Simulation summary

HSE gives the Pd3Ge(010) surface in Pnma, orthorhombic (11.6 Å film) a theoretical energy band gap of 0.0 eV. r2SCAN+rVV10+SOC gives the (100) surface of Ta2PtPd4 in C2/m (13.3 Å film) a theoretical energy band gap of 0.0 eV. GGA-PBEsol predicts that the In5N4P(11-20) surface in R3m, rhombohedral (3.6 Å film) has a theoretical energy band gap of 1.3 eV. TM gives HfSc2Mg in R-3m, rhombohedral a theoretical energy band gap of 0.0 eV. GGA-PBEsol gives the Ir2LaMgGe2(10-10) surface in P-3m1, trigonal (3.7 Å film) a theoretical energy band gap of 0.0 eV. GGA-PBEsol predicts that the (11-20) surface of InMnVF6 in P312 (11.0 Å film) (remark: doubtful: the cells may differ in a second way, such as a distortion that only some of them made, so their differences needn't come from the stated change) has a theoretical energy band gap of 0.1 eV. GGA-PBEsol gives the InNbTaC(11-20) surface in P-6m2, hexagonal (7.9 Å film) a theoretical energy band gap of 0.0 eV. HISS+SOC predicts that the NbBa2Li3N4(001) surface in C2/c, monoclinic (19.1 Å film) has a theoretical energy band gap of 2.7 eV.